DFT results

Co1 K1 O3 Rb1 [Cmcm, orthorhombic] | r2SCAN+U | volume per atom: 17 Å³/atom
Br4 Fr2 Pd1 [P4_2/mnm, tetragonal] | r2SCAN+rVV10 | volume per atom: 42 Å³/atom
Hf1 S3 Tl2 [P2_1/m, monoclinic] | r2SCAN+rVV10 | volume per atom: 25 Å³/atom
Fe1 Mg1 O6 Y2 [P2_1/c, monoclinic] | r2SCAN+U | volume per atom: 11 Å³/atom